Calculated properties

We ran PET-MAD-S 1.6 (machine-learned potential) on Zr₃NbTa₂Au₄ [No. 38] and found that its E_form is -0.34 eV atom⁻¹.
When a bismuth atom occupying a tin lattice site in paolovite (Pd₂Sn) (1 in 8) is calculated with DFT (PBEsol), the average DOS within approximately ±0.4 eV of the Fermi level is 0.388 states/eV per atom.
When a vanadium atom occupying a tantalum lattice site (site 2 of 2) in Ta₂NbWS₈ [No. 156] (1 in 6) is calculated with rVV10, the cell parameter a is 3.319 angstrom, the lattice constant c is 24.67 angstrom, the ⟨d⟩ from the doped site to its 6 NNs is 2.436 angstrom and the ΔV_atom/V_atom is -0.569 %.
When the (11-20) surface of Cs4BeP2 [R-3m] (12.0 Å film) is calculated with r2SCAN+SOC, the calculated smallest valence-to-conduction band gap at the same k-point is 0.950 eV.